Within RPBE//rev-vdW-DF2, the reaction Ru(dmbd)(CO)2* → Ru(dmbd)(CO)* + CO* on Ru(10-11) (dmbd: 2,3-dimethylbutadiene) (remark: this method puts whole depositions too far uphill) is found to have a Δ$_r$E for separately adsorbed species of -0.24 eV.